Compound, Space group, System, Method, Remark, Energy of formation [eV/atom]
Li2WS4, I-42m, -, vdW-DF2, -, -1.27
LiScPb2O6, "R3, rhombohedral", -, RPA@r2SCAN, doubtful: it includes the strain energy of another functional's geometry, -1.85
Ta3SnC4, "Pm, monoclinic", -, WC, doubtful: it includes the strain energy of another functional's geometry, 0.53
YNbIr2Sb2, Pmn21, -, PET-MAD-S 1.6 (machine-learned potential), -, -0.85
Tl2CrFCl3, "Immm, orthorhombic", -, vdW-DF2, -, -1.80
TlFeF6, "R-3, rhombohedral", -, DFT (PBEsol), -, -1.95
SiSe, Fm-3m, -, r2SCAN+rVV10, -, 0.13
CsRbNa2SeS, "Amm2, orthorhombic", -, DFT (PBEsol), doubtful: it relaxed to a cell whose proportions differ from the given one's by over 8%, -1.10
Ba5Ga5Sn, "P-6m2, hexagonal", -, N12, -, -0.48
La3RuSn, "Pm-3m, cubic", -, PET-OMAD-S (machine-learned potential), -, -0.42
BeCd3SeTe3, "Cm, monoclinic", -, r2SCAN+D4, doubtful: it includes the strain energy of another functional's geometry, -0.52
cubic SnTiO3, Pm-3m, started as Pm-3m, AM05, -, -2.28